Task: estimate the DFT-r2SCAN result for N3 Na1 U1 Zn1 (P21/m).
Answer: average Bader volume of Na 8.7 Å³, average Bader volume of Zn 12.4 Å³, average Bader volume of U 15.7 Å³ and average Bader volume of N 15.9 Å³

Task: estimate the DFT-r2SCAN result for Sc6RuIn5 (Cmmm).
Answer: average Bader volume of Sc 12.5 Å³, average Bader volume of Ru 30.3 Å³ and average Bader volume of In 29.7 Å³

Task: estimate the r²SCAN+U result for Co1 Lu2 O14 S2 Te2 (P-1).
Answer: average Bader volume of Lu 11.8 Å³, average Bader volume of Co 8.9 Å³, average Bader volume of Te 20.6 Å³, average Bader volume of S 3.5 Å³ and average Bader volume of O 15.4 Å³

Q: What does DFT-r2SCAN give for Ag3Zn12Ga (P4/mmm)?
A: The average Bader volume of Ag is 17.8 Å³, the average Bader volume of Zn is 14.1 Å³ and the average Bader volume of Ga is 16.5 Å³.

Q: What does r²SCAN+rVV10 give for ordered Hg0.5Zn0.5Se (Pna21)?
A: The average Bader volume of Hg is 26.3 Å³, the average Bader volume of Zn is 14.7 Å³ and the average Bader volume of Se is 30.4 Å³.

Task: estimate the DFT-r2SCAN result for Mg2 Pd3 Zr1 (P4/mmm).
Answer: average Bader volume of Mg 5.6 Å³, average Bader volume of Zr 14.5 Å³ and average Bader volume of Pd 24.6 Å³

Task: estimate the DFT-r2SCAN result for Bi1 Cu2 Gd1 O2 Se2 (P4mm).
Answer: average Bader volume of Gd 15.4 Å³, average Bader volume of Bi 18.9 Å³, average Bader volume of Cu 13.2 Å³, average Bader volume of O 12.4 Å³ and average Bader volume of Se 25.2 Å³

Task: estimate the DFT-r2SCAN result for Sc4CoIn3 (P4/mmm).
Answer: average Bader volume of Sc 12.9 Å³, average Bader volume of Co 22.7 Å³ and average Bader volume of In 30.5 Å³

Task: estimate the DFT-r2SCAN result for Bi1 Li3 Se6 Y2 (C2/m).
Answer: average Bader volume of Li 4.1 Å³, average Bader volume of Y 15.1 Å³, average Bader volume of Bi 22.6 Å³ and average Bader volume of Se 36.4 Å³

Q: What does r²SCAN+rVV10 give for Br6 Eu2 Sn1 (R-3m)?
A: The average Bader volume of Eu is 21.2 Å³, the average Bader volume of Sn is 24.1 Å³ and the average Bader volume of Br is 40.6 Å³.

Task: estimate the DFT-r2SCAN result for In4 Mg1 Pt1 (I4/mcm).
Answer: average Bader volume of Mg 6.6 Å³, average Bader volume of Pt 27.1 Å³ and average Bader volume of In 24.7 Å³

Task: estimate the r²SCAN+U result for Li6 O6 Pu1 (R-3m).
Answer: average Bader volume of Li 3.1 Å³, average Bader volume of Pu 14.1 Å³ and average Bader volume of O 18.2 Å³